Calculated properties

formula & space group & case & method & remark & maximum stable charge state, q_max [e] \\
\hline
BN & F-43m & Ir on B's site & r2SCAN with HSE06 band edges & - & 2 \\
Zn2SnO4 & P4122 & interstitial Ag & DD-RSH-CAM & a lower state may be missing; the carriers may be the host's own; a charge may not be stable; the guest may have taken a host atom's site; this method missed its lab check & 4 \\